We ran r²SCAN on MgVRuIr [#216] and found that its ε2^inter(0.5 eV) is 20, its ε2^inter(0.75 eV) is 20, its ε2^inter(1 eV) is 25, its ε2^inter(1.25 eV) is 33, its ε2^inter(1.5 eV) is 47 and its ε2^inter(2 eV) is 53.
We ran r²SCAN on Hf3Pt12Ga [#123] and found that its atomic volume is 15.8 Å³/atom.
We ran r²SCAN on La3Pd4Zn4 [#71] and found that its plasma frequency ωp is 3.62 eV, its square root of the mean-square Fermi velocity is 4.61 ×10⁵ m/s, its figure of merit ρ0λ is 18.1 ×10⁻¹⁶ Ω m², its ωp,min is 2.91 eV, its largest intraband plasma frequency is 4.37 eV and its ρλ product along the best axis is 12.9 ×10⁻¹⁶ Ω m².
We ran r²SCAN on TiRuC [#189] and found that its dNN(Ru–C) is 2.16 Å and its dNN(Ti–C) is 2.40 Å.
When K3TiCl6 [P21/c] is calculated with r2SCAN+U+rVV10, the magnetization is 0.044 T.
We ran r2SCAN+U on CrF3 [#221] and found that its E_above_hull is 34 meV per atom and its ρ_calc is 3.27 g cm⁻³. Experiment gives CrF3 (rhombohedral, R-3c) a density of 3.78 g/cm³ (specific gravity).
When BaTiSi2O7 [#5] is calculated with r²SCAN, the E_above_hull is 142 meV per atom, the cohesive energy is 6.36 eV per atom and the ρ_calc is 4.28 g cm⁻³.
When Rb2SrCr2O8 [#166] is calculated with r²SCAN, the bulk/shear modulus ratio is 2.45, the longitudinal sound velocity is 4.09 km s⁻¹, the transverse wave speed cT is 2.10 km s⁻¹, the mean sound velocity vm is 2.36 km s⁻¹, the T_Debye is 279 K and the minimum lattice thermal conductivity is 0.73 W m⁻¹ K⁻¹.
When La2Ag6Zn3 [#189] is calculated with r²SCAN, the R(450 nm) is 57 %, the R(550 nm) is 63 %, the R(633 nm) is 67 % and the R(650 nm) is 69 %.
When NbAu8 [#139] is calculated with r²SCAN, the real part of the dielectric function at 633 nm is -10 and the dielectric loss factor ε″ at 633 nm wavelength is 16.
When C10H17O2PS [#5] is calculated with HSE06, the theoretical direct band gap is 6.06 eV and the theoretical fundamental gap including spin–orbit effects is 6.04 eV.
We ran r2SCAN+U shifted to the HSE06 gap on Mn6O7F5 [#8] and found that its n (λ = 589 nm, E at 27° to c) is 1.96, its n(589 nm) at 55° from the a axis is 2.26 and its refractive index at 589 nm nearly normal to the ac plane is 2.37.
When GeO2 [#15] is calculated with r²SCAN, the 4s orbital population per Ge atom (occupied states) is 0.5, the centroid of the occupied Ge 4s PDOS (E_VBM = 0) is -7.35 eV, the 4p orbital population per Ge atom (occupied states) is 0.9, the centroid of the occupied Ge 4p PDOS (E_VBM = 0) is -3.81 eV, the 2p orbital population per O atom (occupied states) is 5.0 and the centroid of the occupied O 2p PDOS (E_VBM = 0) is -1.91 eV.
We ran r²SCAN on Ba2InRhO6 [#225] and found that its EFG tensor eigenvalue Vzz for Ba is 0.00 ×10²¹ V/m², its EFG tensor eigenvalue Vzz for In is 0.00 ×10²¹ V/m², its EFG tensor eigenvalue Vzz for Rh is 0.00 ×10²¹ V/m², its EFG tensor eigenvalue Vzz for O is 11.4 ×10²¹ V/m², its (Vxx − Vyy)/Vzz at the O site is 0.00 and its magnitude of CQ(O) is 7.05 MHz.
We ran r2SCAN+rVV10 on NiHfSnS3 [#63] and found that its E_above_hull is 101 meV per atom, its cohesive energy is 5.08 eV per atom, its ρ_calc is 6.43 g cm⁻³ and its formation energy with SOC is -1.029 eV per atom.
When ScCuBi2 [#129] is calculated with r²SCAN, the 3d orbital population per Sc atom (occupied states) is 1.9, the occupied Sc 3d band center relative to the Fermi level is -2.02 eV, the 3d orbital population per Cu atom (occupied states) is 9.8, the occupied Cu 3d band center relative to the Fermi level is -3.39 eV, the 6s orbital population per Bi atom (occupied states) is 1.8 and the occupied Bi 6s band center relative to the Fermi level is -11.36 eV.